DFT results

| crystal | space group | theory | result |
|---|---|---|---|
| Y6NbS12 | R-3 | HSE | calculated band-gap energy 0.00 eV |
| HfS2 | Pca21 | TPSS | calculated lowest direct band-gap energy E_dir 1.552 eV |